Computed values

compound; symmetry; functional; E_f [eV atom⁻¹]
BiTa2O6; P4/mmm, #123; GGA-PBEsol; -2.34